Simulation summary

crystal  space group  case  method  remark  result
Sr2ScSn2  Cmcm, orthorhombic  -  r²SCAN  -  theoretical density 4.62 g/cm³; ΔE vs. competing phases 34 meV/atom; cohesive energy 3.56 eV atom⁻¹; electronic density of states at the Fermi level N(EF) 0.33 per eV per atom
Li3Te2(102) surface  P4/nmm, tetragonal  -  r²SCAN  -  E_surf 0.20 J m-2
CaNiO3  P6_322, hexagonal  -  r2SCAN+U  -  magnetic moment 0.00 μB/atom
LaIrGe2(110) surface  Cmcm, orthorhombic  -  r²SCAN  on (110), nearest to Ge and La  r2SCAN dissociative adsorption energy of CH4 (adjacent fragments) 0.60 eV
As in Si(001) in the presence of H (Δμ = −0.3 eV)  -  -  r²SCAN  -  E_surf 0.625 J m-2; critical Δμ for surface clearing -1.06 eV; phase-boundary distance 0.14 eV; energy change on segregation -1.04 eV
LaYSiI  P3m1, trigonal  -  r²SCAN  -  average volume per atom 31.4 A^3/atom
ThSe  Fm-3m  (100) surface  r2SCAN+rVV10  -  E_surf 0.95 J m-2
LuY2Pt  Pna2_1, orthorhombic  -  r²SCAN  -  maximum local magnetic moment 0.05 Bohr magnetons; magnetization 0.05 T; unsigned degree of spin polarisation at EF 10 %; magnetic energy difference ΔE = E_other − EFM (lowest-energy other order) 6 meV per magnetic atom
Nb3Ru  P4/mmm, tetragonal  -  r²SCAN  -  average volume per atom 16.7 A^3/atom
YScS3  Pnma, orthorhombic  -  HSE  -  computed band gap 2.76 eV
TlAsO3  R-3  -  vdW-DF3-opt2  -  computed band gap 2.41 eV
CoPt3Sb8  R-3  (10-11) surface  RPBE  -  DFT (RPBE) adsorption energy for H* 0.10 eV; *CO adsorption energy ΔE from RPBE -1.35 eV; RPBE-calculated ΔE_ads(H) − ΔE_ads(CO) 1.45 eV
ditantalum boride (Ta2B)  I4/mcm, tetragonal  (211) surface  r²SCAN  -  E_surf 3.25 J m-2
ScGa2  Imma  (001) surface  GGA-PBE  -  WF 3.29 eV
Ca3Co2Al4Si7  P-3m1  (01-13) surface, no spin  r²SCAN  -  E_surf 1.01 J m-2
ZrGeSi(021) surface  Cmcm, orthorhombic  -  RPBE  -  DFT (RPBE) adsorption energy for H* 0.02 eV; DFT (RPBE) adsorption energy for N* -0.55 eV; RPBE adsorption energy of H relative to that of N 0.57 eV